{"compound": "Ti2NbCN2", "space_group": "P3m1", "method": "SevenNet-l3i5 (machine-learned potential)", "elastic tensor component C44 [GPa]": 159.9, "VRH Poisson's ratio": 0.288, "longitudinal wave speed c_L in a polycrystal [km/s]": 8.786, "aggregate shear-wave velocity V_S [km/s]": 4.791, "θ_D^el [K]": 731.9}
{"compound": "HfSiC2", "space_group": "No. 186", "method": "MACE-MPA-0 (machine-learned potential)", "remark": "doubtful: it relaxed to a cell whose proportions differ from the given one's by over 8%", "elastic tensor component C44 [GPa]": 45.50}